{"compound": "Pd₈Mo", "space_group": "I4/mmm", "system": "(001) biaxial strain, ε = -0.75%", "method": "GFN1-xTB (tight binding)", "ΔE vs. the undeformed cell [meV/atom]": 0.655, "average in-plane stress (tensile positive) [GPa]": -0.985}